Relaxed structures from a DFT study of interstitial O near the interface of SiO2 on Si(110)

They can include metastable forms and reference structures, such as a clean host or a free molecule. Learned potentials proposed many of the starting structures, and made any amorphous part.

A periodic cell (H6O74Si152), relaxed in r2SCAN:
232
Lattice="10.8886 0 0 0 11.5491 0 -0.1241 0.8352 31.0585" pbc="T T T"
Si 1.52 4.056 0.516
Si 1.471 0.283 0.608
Si 7.891 2.127 0.618
Si 7.92 6.043 0.641
Si 2.859 6.01 0.675
Si 1.35 7.786 0.742
Si 2.626 9.786 0.694
Si 6.592 0.168 0.836
Si 2.893 2.153 0.763
Si 6.632 4.097 0.852
Si 6.633 7.987 0.882
Si 8.008 9.868 0.873
Si 9.472 2.171 2.426
Si 0.011 4.083 2.419
Si 10.872 0.271 2.491
Si 9.48 5.996 2.455
Si 10.835 7.912 2.616
Si 9.518 9.878 2.648
Si 4.048 5.994 2.701
Si 3.939 9.841 2.672
Si 5.306 0.206 2.762
Si 4.024 2.169 2.793
Si 5.378 4.077 2.795
Si 5.334 7.954 2.791
Si 8.162 2.162 4.449
Si 1.269 0.253 4.505
Si 1.259 4.094 4.47
Si 8.159 6.005 4.462
Si 6.788 0.238 4.573
Si 2.611 2.176 4.622
Si 6.812 4.084 4.609
Si 2.629 6.007 4.559
Si 1.279 7.931 4.563
Si 6.804 7.94 4.599
Si 2.612 9.869 4.58
Si 8.155 9.871 4.574
Si 9.48 2.168 6.416
Si 10.829 4.1 6.425
Si 9.477 6.024 6.428
Si 10.838 0.25 6.458
Si 5.406 0.253 6.481
Si 4.037 2.178 6.496
Si 5.413 4.096 6.499
Si 4.041 6.016 6.459
Si 5.407 7.945 6.493
Si 10.836 7.942 6.494
Si 4.038 9.875 6.467
Si 9.489 9.873 6.501
Si 1.334 0.255 8.377
Si 6.762 0.256 8.403
Si 2.688 2.183 8.412
Si 8.124 2.18 8.353
Si 1.324 4.106 8.352
Si 6.765 4.104 8.417
Si 2.695 6.026 8.389
Si 8.119 6.033 8.36
Si 1.337 7.951 8.4
Si 6.758 7.955 8.421
Si 2.696 9.879 8.405
Si 8.12 9.879 8.409
Si 4.05 2.188 10.333
Si 9.5 2.185 10.27
Si -0.033 4.116 10.28
Si 5.413 4.112 10.34
Si 4.055 6.037 10.317
Si 9.497 6.042 10.273
Si -0.021 7.961 10.326
Si 4.053 9.886 10.34
Si 9.505 9.883 10.314
Si -0.027 11.809 10.304
Si 5.411 11.812 10.327
Si 5.414 7.964 10.353
Si 2.682 2.195 12.243
Si 8.144 2.191 12.196
Si 1.333 4.128 12.209
Si 6.789 4.121 12.25
Si 2.701 6.048 12.238
Si 8.146 6.05 12.2
Si 8.16 9.892 12.239
Si 1.333 11.812 12.237
Si 6.791 11.808 12.232
Si 1.34 7.972 12.262
Si 6.787 7.979 12.275
Si 2.701 9.896 12.273
Si 4.078 2.188 14.136
Si 9.531 2.197 14.091
Si -0.016 4.128 14.135
Si 4.092 6.069 14.144
Si 9.51 6.063 14.109
Si 5.427 11.826 14.148
Si 5.424 4.117 14.175
Si -0.009 7.977 14.198
Si 5.424 7.997 14.211
Si 4.047 9.908 14.222
Si 9.509 9.893 14.171
Si -0.013 11.819 14.169
Si 8.226 2.212 16.02
Si 1.472 4.117 15.971
Si 2.738 6.072 16.049
Si 8.094 6.066 15.974
Si 2.786 2.177 16.082
Si 6.803 4.108 16.085
Si 8.09 9.914 16.05
Si 1.337 11.859 16.11
Si 6.8 11.866 16.052
Si 1.322 7.975 16.16
Si 6.718 7.997 16.19
Si 2.684 9.909 16.178
Si 9.53 5.972 17.787
Si 9.652 2.349 17.917
Si 0.195 4.216 17.879
Si 9.435 9.974 17.947
Si 4.141 2.199 18.029
Si 4.052 5.998 17.997
Si 10.715 7.989 18.013
Si -0.039 11.84 18.042
Si 5.473 11.814 17.992
Si 5.485 4.127 18.062
Si 5.305 7.957 18.164
Si 4.006 9.995 18.163
O 8.57 2.782 19.09
O 8.56 5.561 19.062
H 3.234 2.19 19.217
O 1.012 4.368 19.323
O 3.115 5.96 19.35
O 8.539 10.079 19.334
O 6.449 11.723 19.316
O 0.868 11.637 19.402
O 6.392 4.157 19.457
O 3.151 10.332 19.547
O 6.138 7.701 19.585
Si 7.996 4.176 19.689
Si 1.915 5.363 20.243
Si 7.454 10.861 20.235
Si 0.311 7.975 20.304
Si 1.792 10.714 20.364
O 1.046 6.606 20.804
O 1.095 9.316 20.778
H 9.867 8.014 20.93
Si 6.126 8.22 21.111
O 6.68 9.741 21.109
O 8.518 4.186 21.196
O 8.14 11.907 21.253
O 2.5 4.557 21.506
O 4.62 8.265 21.724
O 1.994 11.553 21.721
O 6.983 7.25 22.109
O 5.008 4.073 22.291
O 3.187 2.163 22.399
Si 3.427 3.756 22.537
Si 7.771 0.921 22.722
O 6.693 2.119 22.67
Si 8.873 4.721 22.659
O 9.267 6.299 22.751
Si 2.142 1.056 22.941
Si 6.199 3.533 23.264
O 10.088 3.865 23.266
Si 8.129 7.34 23.274
Si 4.41 8.441 23.322
O 9.119 1.405 23.426
O 0.788 1.807 23.414
O 7.471 4.508 23.451
O 8.396 8.941 23.453
O 7.098 11.295 23.579
O 3.143 9.356 23.669
Si 10.276 2.394 23.931
O 5.774 9.079 23.939
O 4.102 6.98 23.965
O 3.089 4.126 24.091
Si 7.202 9.812 24.166
O 2.705 11.827 24.248
O 0.741 10.168 24.535
H 0.295 9.321 24.607
Si 2.342 10.314 24.708
O 5.558 3.44 24.75
O 7.885 6.88 24.828
Si 4.144 3.971 25.324
O 10.093 2.555 25.537
Si 3.689 6.839 25.528
O 2.085 7.051 25.738
O 7.498 9.955 25.75
O 10.325 7.176 25.951
O 9.097 4.899 26.145
O 4.199 5.408 26.064
Si 8.838 6.493 26.085
O 2.789 9.973 26.23
O 4.493 7.994 26.308
H 6.82 0.79 26.382
O 3.714 2.894 26.411
Si 9.469 3.439 26.735
Si 0.838 7.036 26.768
Si 6.731 10.942 26.797
O 1.569 1.617 26.889
O 5.189 10.511 26.899
Si 4.063 9.381 27.024
O 8.13 2.805 27.406
O 8.116 7.017 27.429
Si 2.829 2.382 27.625
O 0.902 5.686 27.623
O 1.419 11.93 27.626
O 0.959 8.234 27.841
O 10.501 3.52 27.987
O 7.366 10.73 28.274
O 9.747 11.885 28.437
O 2.217 3.606 28.491
O 3.701 1.441 28.611
Si 0.816 4.409 28.585
O 3.875 8.956 28.581
O 9.547 9.25 28.577
O 7.284 4.929 28.692
Si 7.423 3.334 28.765
Si 7.364 6.528 28.768
O 5.865 7.144 28.843
O 5.923 2.753 28.859
Si 8.809 10.65 28.941
Si 0.404 11.888 28.909
Si 0.184 8.965 29.041
O 0.857 10.403 29.36
Si 4.726 8.019 29.602
Si 4.783 1.979 29.693
O 8.284 2.916 30.089
O 0.57 4.825 30.129
O 8.238 6.935 30.087
O 0.639 1.333 30.156
O 3.695 7.04 30.39
O 0.291 8.22 30.469
O 8.765 10.754 30.544
O 5.49 8.983 30.648
H 3.444 10.608 30.611
O 5.489 12.356 30.552
O 3.999 2.965 30.71
H 5.534 5.007 30.791

A periodic cell (H6O74Si152, charge -2), relaxed in r2SCAN:
232
Lattice="10.8886 0 0 0 11.5491 0 -0.1241 0.8352 31.0585" pbc="T T T"
Si 1.318 0.443 0.547
Si 1.485 4.262 0.5
Si 2.784 6.246 0.603
Si 7.901 6.181 0.628
Si 1.48 8.205 0.578
Si 7.841 2.269 0.665
Si 8.056 10.087 0.725
Si 2.773 2.299 0.761
Si 6.674 8.181 0.811
Si 2.745 10.128 0.798
Si 6.565 0.318 0.87
Si 6.599 4.248 0.885
Si 9.475 2.303 2.435
Si -0.007 4.235 2.416
Si 9.489 6.165 2.43
Si 0.001 0.413 2.544
Si 10.862 8.094 2.457
Si 4.008 6.196 2.647
Si 9.516 10.038 2.572
Si 4.008 10.017 2.749
Si 5.308 0.395 2.809
Si 3.968 2.328 2.777
Si 5.311 4.248 2.798
Si 5.382 8.115 2.76
Si 8.162 2.317 4.45
Si 1.259 0.38 4.547
Si 1.258 4.233 4.462
Si 8.172 6.145 4.454
Si 2.622 6.159 4.534
Si 1.258 8.072 4.481
Si 8.158 9.999 4.519
Si 6.808 0.386 4.587
Si 2.601 2.306 4.636
Si 6.793 4.234 4.591
Si 6.811 8.067 4.596
Si 2.61 9.996 4.6
Si 9.482 2.287 6.422
Si 10.839 4.213 6.43
Si 4.03 6.129 6.447
Si 9.48 6.132 6.431
Si 10.836 8.054 6.448
Si 5.41 0.358 6.487
Si 10.835 0.358 6.486
Si 4.04 2.288 6.498
Si 5.413 4.212 6.498
Si 5.409 8.048 6.491
Si 4.037 9.976 6.483
Si 9.481 9.981 6.471
Si 1.331 0.335 8.4
Si 6.762 0.335 8.413
Si 2.696 2.262 8.423
Si 8.126 2.263 8.363
Si 1.328 4.186 8.362
Si 6.764 4.188 8.422
Si 2.695 6.11 8.387
Si 8.127 6.113 8.373
Si 1.33 8.033 8.379
Si 6.759 8.031 8.422
Si 2.698 9.958 8.421
Si 8.123 9.956 8.398
Si -0.024 0.311 10.324
Si 5.417 0.311 10.346
Si 4.054 2.239 10.348
Si 9.498 2.237 10.288
Si -0.028 4.166 10.295
Si 4.053 6.09 10.322
Si 9.499 6.092 10.298
Si -0.016 8.012 10.323
Si 9.504 9.933 10.315
Si 5.417 4.166 10.352
Si 5.421 8.013 10.359
Si 4.054 9.934 10.357
Si 8.149 2.213 12.223
Si 1.333 4.148 12.228
Si 2.703 6.069 12.248
Si 8.158 6.07 12.241
Si 2.689 2.216 12.263
Si 6.791 4.145 12.269
Si 1.337 7.993 12.274
Si 6.793 7.998 12.284
Si 2.705 9.915 12.293
Si 8.168 9.912 12.254
Si 1.335 11.833 12.256
Si 6.794 11.828 12.258
Si 9.533 2.189 14.126
Si 4.084 2.181 14.16
Si -0.007 4.117 14.163
Si 5.429 4.11 14.195
Si 4.09 6.061 14.159
Si 9.513 6.05 14.172
Si -0.003 7.967 14.225
Si 5.431 7.984 14.217
Si 4.051 9.895 14.245
Si 9.515 9.886 14.195
Si -0.003 11.813 14.189
Si 5.435 11.818 14.183
Si 1.477 4.08 16.003
Si 2.806 2.145 16.116
Si 8.237 2.18 16.068
Si 6.8 4.067 16.112
Si 2.742 6.035 16.071
Si 8.101 6.015 16.057
Si 8.098 9.881 16.081
Si 1.359 11.825 16.122
Si 6.806 11.834 16.098
Si 1.315 7.934 16.2
Si 6.732 7.957 16.188
Si 2.697 9.863 16.205
Si 0.213 4.145 17.925
Si 9.518 5.873 17.902
Si 9.665 2.282 17.977
Si 4.066 5.93 18.013
Si 9.446 9.914 17.982
Si -0.016 11.77 18.045
Si 4.161 2.136 18.072
Si 5.511 4.062 18.104
Si 10.692 7.905 18.055
Si 5.492 11.74 18.055
Si 5.345 7.871 18.157
Si 4.039 9.904 18.183
H 3.242 2.137 19.249
O 8.612 2.686 19.175
O 8.663 5.423 19.245
O 1.065 4.277 19.346
O 3.122 5.911 19.355
O 8.594 10.064 19.383
O 0.922 11.535 19.37
O 6.458 11.619 19.378
O 6.432 4.082 19.477
O 6.247 7.553 19.513
O 3.167 10.182 19.557
Si 8.018 4.049 19.848
Si 1.954 5.281 20.277
Si 0.293 7.861 20.349
Si 7.465 10.758 20.314
Si 1.804 10.593 20.359
O 1.061 6.509 20.823
O 1.071 9.214 20.757
H 9.859 7.868 20.997
Si 6.263 7.989 21.076
O 6.714 9.547 21.075
O 8.379 3.954 21.383
O 8.089 11.79 21.377
O 2.579 4.503 21.526
O 4.772 7.913 21.712
O 2.014 11.415 21.698
O 7.198 7.006 21.971
O 3.079 2.055 22.349
O 4.989 3.85 22.448
Si 3.385 3.614 22.599
Si 7.695 0.644 22.912
Si 2.105 0.905 22.944
O 6.625 1.851 22.93
Si 8.826 4.283 22.92
O 9.295 5.872 22.945
Si 8.229 7.064 23.257
Si 4.527 8.136 23.306
O 0.721 1.534 23.428
O 8.503 8.684 23.377
Si 6.104 3.27 23.497
O 9.882 3.257 23.475
O 3.363 9.203 23.536
O 6.933 10.914 23.517
O 7.373 4.239 23.684
O 8.991 0.915 23.776
O 4.08 6.732 23.985
O 5.922 8.629 23.962
O 2.957 3.937 24.134
Si 7.29 9.484 24.148
O 2.811 11.663 24.171
O 0.923 9.754 24.263
Si 10.268 1.745 24.378
Si 2.465 10.112 24.537
H 0.319 10.426 24.662
O 7.813 6.774 24.819
O 5.339 3.148 24.928
Si 3.911 3.724 25.445
Si 3.621 6.629 25.544
O 10.744 11.854 25.463
O 2.031 6.925 25.657
O 7.655 9.735 25.704
O 10.026 2.555 25.809
O 10.266 7.077 25.897
O 4.044 5.188 26.13
Si 8.77 6.463 26.092
O 2.874 9.829 26.082
O 8.938 4.879 26.223
H 6.908 12.144 26.157
O 4.441 7.76 26.351
O 3.296 2.704 26.499
Si 0.782 6.892 26.684
O 5.298 10.289 26.669
Si 6.827 10.775 26.662
Si 9.308 3.461 26.89
Si 4.114 9.245 26.914
Si 0.127 11.868 27.058
O 1.211 1.462 27.361
O 8.1 7.087 27.427
O 7.919 2.839 27.462
O 0.882 5.496 27.465
O 0.843 10.543 27.697
Si 2.496 2.243 27.825
O 0.9 7.99 27.848
O 9.617 11.979 27.914
O 10.219 3.653 28.22
O 7.351 10.688 28.19
O 3.896 9.038 28.513
Si 0.323 9.298 28.57
O 9.595 9.418 28.585
O 2.01 3.533 28.678
Si 0.668 4.428 28.65
O 7.168 5.031 28.709
O 3.546 1.416 28.756
O 5.713 2.898 28.846
Si 7.232 3.429 28.792
Si 7.361 6.618 28.775
Si 8.846 10.848 28.78
O 5.898 7.299 28.88
Si 4.726 8.154 29.591
Si 4.65 2.077 29.733
O 8.09 3.017 30.115
O 0.511 5.089 30.13
O 8.263 6.987 30.091
O 0.743 9.207 30.128
O 0.343 1.283 30.299
O 3.702 7.163 30.371
O 8.716 11.132 30.364
O 5.468 0.975 30.594
O 5.443 9.144 30.649
H 3.534 10.88 30.692
O 3.923 3.092 30.759
H 5.507 5.129 30.818

A periodic cell (H6O74Si152, charge -2), relaxed in r2SCAN:
232
Lattice="10.8886 0 0 0 11.5491 0 -0.1241 0.8352 31.0585" pbc="T T T"
Si 2.434 9.856 0.145
Si 1.514 0.4 0.467
Si 1.393 7.814 0.489
Si 1.529 4.071 0.569
Si 7.924 2.146 0.689
Si 2.847 6.019 0.72
Si 7.945 6.09 0.682
Si 2.935 2.208 0.817
Si 6.585 0.224 0.921
Si 6.682 4.129 0.886
Si 6.643 8.022 0.914
Si 7.997 9.929 0.901
Si 0.033 0.291 2.424
Si 9.51 2.182 2.467
Si 0.017 4.108 2.453
Si 9.523 6.046 2.466
Si 0.008 7.957 2.468
Si 3.814 9.888 2.502
Si 9.549 9.904 2.639
Si 4.053 6.054 2.733
Si 5.253 0.189 2.804
Si 4.062 2.205 2.836
Si 5.387 4.13 2.807
Si 5.286 8.059 2.792
Si 1.284 0.266 4.47
Si 8.166 2.183 4.46
Si 1.273 4.128 4.49
Si 8.173 6.056 4.458
Si 1.288 7.98 4.485
Si 2.653 9.897 4.519
Si 6.792 0.257 4.567
Si 2.61 2.203 4.63
Si 6.837 4.125 4.606
Si 2.629 6.05 4.574
Si 6.797 7.981 4.575
Si 8.177 9.897 4.565
Si 10.853 0.273 6.433
Si 9.488 2.189 6.422
Si 10.829 4.128 6.432
Si 9.485 6.061 6.426
Si 10.854 7.974 6.443
Si 4.03 9.897 6.445
Si 5.413 0.268 6.477
Si 4.047 2.2 6.494
Si 5.421 4.125 6.49
Si 4.049 6.049 6.463
Si 5.416 7.979 6.485
Si 9.499 9.898 6.495
Si 1.337 0.273 8.366
Si 6.762 0.273 8.403
Si 2.695 2.203 8.411
Si 8.127 2.197 8.355
Si 1.328 4.127 8.355
Si 6.77 4.126 8.411
Si 2.7 6.05 8.389
Si 8.124 6.058 8.359
Si 1.339 7.975 8.372
Si 6.76 7.979 8.42
Si 2.705 9.899 8.396
Si 8.128 9.899 8.405
Si 4.05 2.202 10.335
Si 9.5 2.198 10.275
Si -0.031 4.131 10.282
Si 5.415 4.128 10.336
Si 4.055 6.053 10.318
Si 9.497 6.058 10.277
Si -0.016 7.976 10.308
Si 4.048 9.9 10.341
Si 9.506 9.897 10.312
Si -0.022 11.823 10.298
Si 5.412 11.824 10.33
Si 5.416 7.981 10.356
Si 2.68 2.202 12.245
Si 8.144 2.198 12.203
Si 1.328 4.136 12.214
Si 6.788 4.129 12.248
Si 2.7 6.057 12.236
Si 8.148 6.06 12.209
Si 8.161 9.9 12.24
Si 1.329 11.819 12.241
Si 6.787 11.814 12.238
Si 1.335 7.981 12.255
Si 6.784 7.989 12.285
Si 2.7 9.903 12.279
Si 4.072 2.188 14.14
Si 9.522 2.197 14.107
Si -0.021 4.128 14.141
Si 4.089 6.073 14.14
Si 9.503 6.066 14.128
Si 5.418 4.117 14.168
Si -0.012 7.981 14.197
Si 5.425 8 14.23
Si 4.04 9.908 14.234
Si 9.504 9.896 14.175
Si -0.016 11.821 14.177
Si 5.424 11.826 14.157
Si 8.215 2.206 16.04
Si 1.466 4.11 15.975
Si 2.728 6.069 16.038
Si 8.081 6.059 15.997
Si 2.784 2.17 16.089
Si 6.787 4.103 16.082
Si 8.088 9.911 16.058
Si 1.33 11.855 16.125
Si 6.788 11.858 16.07
Si 1.314 7.972 16.164
Si 6.712 7.996 16.221
Si 2.682 9.906 16.196
Si 9.515 5.946 17.812
Si 9.638 2.335 17.941
Si 0.186 4.195 17.88
Si 4.136 2.188 18.038
Si 4.033 6 17.983
Si 10.7 7.964 18.013
Si 9.436 9.96 17.952
Si 5.475 11.801 18.023
Si 5.465 4.125 18.051
Si -0.04 11.827 18.064
Si 5.29 7.949 18.201
Si 3.995 9.988 18.191
O 8.58 2.777 19.131
O 8.584 5.536 19.118
H 3.228 2.188 19.224
O 1.012 4.334 19.318
O 3.067 5.985 19.312
O 8.539 10.057 19.335
O 6.463 11.71 19.338
O 6.381 4.154 19.433
O 0.863 11.621 19.427
O 6.054 7.664 19.649
O 3.134 10.312 19.571
Si 7.973 4.161 19.729
Si 1.904 5.349 20.229
Si 0.27 7.932 20.309
Si 7.467 10.835 20.258
Si 1.769 10.675 20.392
O 1.006 6.564 20.798
O 1.062 9.271 20.757
H 9.826 7.965 20.935
O 6.689 9.707 21.106
Si 6.101 8.201 21.178
O 8.383 4.151 21.262
O 8.173 11.868 21.273
O 2.544 4.564 21.467
O 4.629 8.31 21.848
O 1.947 11.458 21.776
O 6.966 7.207 22.136
O 3.098 2.122 22.258
O 5 3.971 22.316
Si 3.404 3.69 22.499
O 6.695 2.028 22.69
Si 8.792 4.62 22.74
Si 7.777 0.837 22.762
O 9.205 6.19 22.809
Si 2.153 1.004 22.957
Si 6.144 3.401 23.334
O 10.032 3.737 23.253
Si 8.105 7.28 23.322
O 9.109 1.29 23.52
O 0.785 1.706 23.479
Si 4.441 8.406 23.466
O 8.407 8.874 23.452
O 7.062 11.189 23.538
O 7.414 4.377 23.571
O 3.204 9.344 23.851
Si 10.27 2.304 23.992
O 3.005 3.997 24.041
O 4.111 6.901 23.988
O 5.829 8.985 24.105
Si 7.261 9.755 24.227
O 2.894 11.866 24.212
O 5.416 3.209 24.767
O 7.828 6.836 24.866
Si 2.572 10.415 24.912
O 1.001 10.21 25.081
Si 3.99 3.76 25.327
Si 3.582 6.644 25.51
O 10.123 2.534 25.586
O 1.976 6.764 25.605
O 7.692 10.017 25.752
O 10.277 7.13 25.938
O 4.126 5.209 26.026
H 0.723 10.402 26.045
Si 8.813 6.463 26.118
O 9.042 4.858 26.151
O 3.402 2.68 26.331
O 3.345 10.259 26.34
H 6.262 12.037 26.341
O 4.284 7.785 26.381
Si 0.814 7.024 26.716
Si 9.482 3.427 26.785
Si 6.816 10.796 26.895
Si 4.203 9.18 27.176
O 5.673 9.77 27.341
O 1.454 1.405 27.516
O 8.157 2.768 27.458
O 8.111 7.036 27.454
O 1.135 8.299 27.599
O 0.654 10.662 27.552
O 0.81 5.782 27.73
Si 2.71 2.342 27.751
O 10.512 3.577 28.012
O 7.641 11.093 28.226
O 2.264 3.741 28.447
Si 0.824 4.463 28.627
Si 0.693 11.997 28.623
O 3.779 1.53 28.667
O 3.79 8.763 28.691
Si 0.51 9.384 28.675
O 9.728 9.475 28.73
O 9.94 12.169 28.683
Si 7.5 3.333 28.83
O 7.477 4.934 28.763
Si 7.424 6.534 28.823
O 5.961 2.872 28.915
O 5.885 7.045 28.902
Si 9.024 10.895 29.016
Si 4.828 2.089 29.747
Si 4.751 7.908 29.685
O 1.329 10.689 29.653
O 0.924 1.548 29.987
O 8.266 7.005 30.136
O 0.629 8.364 30.071
O 8.316 2.886 30.168
O 0.582 4.812 30.192
O 3.809 6.895 30.526
O 5.533 0.913 30.602
H 3.651 10.696 30.589
O 8.747 10.929 30.607
O 5.521 8.943 30.657
O 4.04 3.077 30.761
H 5.615 5.015 30.803

A periodic cell (H6O74Si152), relaxed in HSE06:
232
Lattice="10.8886 0 0 0 11.5491 0 -0.1241 0.8352 31.0585" pbc="T T T"
Si 1.525 4.094 0.55
Si 1.514 0.318 0.644
Si 7.931 2.164 0.654
Si 2.864 6.049 0.694
Si 7.961 6.086 0.655
Si 1.441 7.903 0.681
Si 2.731 9.87 0.735
Si 2.914 2.205 0.795
Si 8.061 9.928 0.821
Si 6.627 0.217 0.852
Si 6.677 4.137 0.871
Si 6.685 8.034 0.882
Si 0.03 4.118 2.446
Si 0.015 0.3 2.51
Si 9.507 2.202 2.454
Si 9.522 6.042 2.461
Si -0.006 7.961 2.556
Si 9.544 9.912 2.628
Si 4.071 6.041 2.711
Si 3.997 9.885 2.718
Si 5.349 0.25 2.783
Si 4.063 2.21 2.81
Si 5.405 4.124 2.802
Si 5.38 7.993 2.795
Si 1.296 0.283 4.518
Si 8.187 2.197 4.463
Si 1.289 4.128 4.481
Si 8.192 6.043 4.465
Si 1.299 7.965 4.535
Si 6.823 0.271 4.589
Si 2.637 2.208 4.628
Si 6.841 4.123 4.612
Si 2.653 6.045 4.565
Si 6.833 7.97 4.61
Si 2.635 9.898 4.596
Si 8.184 9.9 4.563
Si 9.502 2.196 6.425
Si 10.851 4.126 6.429
Si 9.5 6.051 6.431
Si 5.425 0.276 6.484
Si 10.856 0.275 6.461
Si 4.06 2.204 6.498
Si 5.433 4.124 6.495
Si 4.06 6.043 6.463
Si 5.426 7.97 6.497
Si 10.857 7.968 6.473
Si 4.059 9.898 6.478
Si 9.51 9.897 6.494
Si 1.347 0.273 8.377
Si 6.775 0.273 8.404
Si 2.702 2.201 8.407
Si 8.135 2.198 8.353
Si 1.34 4.124 8.353
Si 6.779 4.123 8.412
Si 2.706 6.046 8.386
Si 8.133 6.051 8.358
Si 1.349 7.97 8.387
Si 6.772 7.972 8.422
Si 2.708 9.896 8.407
Si 8.133 9.896 8.4
Si 4.057 2.198 10.326
Si 9.505 2.195 10.27
Si -0.028 4.127 10.273
Si 5.417 4.123 10.327
Si 4.061 6.049 10.312
Si 9.504 6.053 10.272
Si -0.016 7.972 10.311
Si 5.42 7.974 10.349
Si 4.059 9.895 10.339
Si 9.511 9.893 10.306
Si -0.023 11.819 10.297
Si 5.416 11.821 10.322
Si 2.677 2.196 12.226
Si 8.141 2.193 12.19
Si 1.331 4.131 12.198
Si 6.789 4.125 12.232
Si 2.697 6.052 12.224
Si 8.146 6.053 12.196
Si 1.336 7.975 12.249
Si 8.159 9.893 12.229
Si 1.331 11.812 12.228
Si 6.791 11.809 12.226
Si 6.787 7.982 12.271
Si 2.699 9.897 12.265
Si 4.071 2.18 14.113
Si 9.523 2.189 14.086
Si -0.027 4.122 14.116
Si 5.409 4.111 14.139
Si 4.083 6.068 14.127
Si 9.502 6.059 14.11
Si 5.419 11.818 14.137
Si -0.019 7.974 14.182
Si 5.418 7.993 14.202
Si 4.038 9.9 14.214
Si 9.5 9.887 14.162
Si -0.023 11.812 14.154
Si 1.464 4.103 15.94
Si 8.21 2.196 16.012
Si 6.789 4.091 16.035
Si 2.715 6.064 16.022
Si 8.07 6.052 15.969
Si 8.077 9.902 16.042
Si 6.785 11.851 16.043
Si 2.773 2.16 16.051
Si 1.299 7.964 16.148
Si 1.328 11.845 16.089
Si 6.702 7.985 16.186
Si 2.669 9.895 16.163
Si 0.174 4.191 17.836
Si 9.5 5.934 17.784
Si 9.637 2.328 17.908
Si 9.419 9.964 17.942
Si 4.127 2.177 17.989
Si 5.463 4.102 17.987
Si 4.032 5.971 17.959
Si 10.673 7.958 17.992
Si -0.045 11.822 18.021
Si 5.46 11.791 17.985
Si 3.987 9.976 18.15
Si 5.274 7.933 18.154
O 8.603 2.759 19.119
O 8.588 5.507 19.096
H 3.225 2.19 19.178
O 0.992 4.335 19.274
O 3.108 5.9 19.314
O 8.542 10.102 19.336
O 6.428 11.698 19.313
O 6.378 4.119 19.365
O 0.86 11.616 19.381
O 3.129 10.304 19.532
O 6.074 7.666 19.587
Si 7.96 4.135 19.687
Si 1.898 5.316 20.196
Si 7.434 10.845 20.239
Si 0.283 7.918 20.277
Si 1.761 10.666 20.337
O 1.062 9.267 20.716
O 1.045 6.564 20.758
H 9.854 7.938 20.934
Si 6.115 8.181 21.112
O 6.669 9.697 21.079
O 8.293 4.132 21.24
O 8.081 11.885 21.291
O 2.463 4.493 21.453
O 1.928 11.455 21.727
O 4.642 8.222 21.796
O 6.991 7.211 22.085
O 4.916 3.958 22.337
O 3.054 2.089 22.378
Si 3.324 3.675 22.517
Si 8.709 4.597 22.707
Si 7.677 0.826 22.777
O 6.588 2.007 22.759
O 9.18 6.151 22.791
Si 2.033 0.971 22.933
O 9.928 3.705 23.241
Si 8.11 7.27 23.275
O 0.656 1.677 23.399
Si 6.06 3.406 23.354
Si 4.462 8.334 23.399
O 8.419 8.865 23.436
O 6.983 11.153 23.543
O 8.988 1.269 23.578
O 7.334 4.381 23.556
O 3.248 9.316 23.759
Si 10.172 2.28 23.969
O 2.925 4.048 24.05
O 4.1 6.873 24.005
O 5.837 8.9 24.055
Si 7.232 9.712 24.179
O 2.604 11.776 24.259
O 0.867 9.741 24.573
O 5.332 3.253 24.801
O 7.84 6.849 24.836
Si 2.424 10.255 24.77
Si 3.895 3.789 25.33
O -0.003 10.549 25.38
Si 3.595 6.682 25.535
H 10.172 9.917 25.534
O 10.103 2.535 25.574
O 1.995 6.904 25.646
O 7.65 9.956 25.725
O 10.268 7.162 25.96
O 9.053 4.88 26.135
O 4.024 5.221 26.078
Si 8.799 6.473 26.09
H 6.674 0.708 26.279
O 3.262 2.68 26.301
O 2.908 10.062 26.3
O 4.338 7.832 26.378
Si 0.803 7.047 26.721
Si 9.464 3.443 26.751
Si 6.803 10.887 26.771
O 5.363 10.223 26.949
Si 4.093 9.269 27.072
O 8.141 2.802 27.442
O 8.102 7.034 27.433
O 1.385 1.32 27.609
Si 2.658 2.296 27.735
O 0.865 5.797 27.72
O 1.041 8.328 27.666
O 10.494 3.601 27.989
O 7.519 10.869 28.214
O 9.886 12.028 28.393
O 2.19 3.655 28.484
O 9.72 9.432 28.506
O 3.756 1.51 28.63
Si 0.803 4.477 28.614
O 3.88 8.909 28.636
O 7.387 4.955 28.742
Si 7.464 3.359 28.804
Si 7.406 6.551 28.8
Si 0.565 12.124 28.778
O 5.943 2.849 28.89
O 5.895 7.129 28.885
Si 0.396 9.187 28.853
O 1.142 10.62 28.941
Si 8.954 10.802 28.902
Si 4.757 7.993 29.648
Si 4.808 2.07 29.716
O 8.311 2.922 30.125
O 8.28 6.994 30.104
O 0.696 1.324 30.208
O 0.571 4.846 30.172
O 0.512 8.508 30.311
O 3.748 7.007 30.442
O 8.832 10.859 30.503
O 5.521 0.902 30.574
O 4.001 3.039 30.725
O 5.516 8.983 30.668
H 3.552 10.707 30.656
H 5.589 5.029 30.803
